First-principles data

- Sr6AsP2At3 (C2/m), C2/m order with 33% unlike pairs: optPBE-vdW (remark: doubtful: it includes the strain energy of another functional's geometry) formation enthalpy -1.53 eV atom⁻¹
- TlAsP2S6 (P21): HSE06 hybrid DFT formation enthalpy -0.29 eV atom⁻¹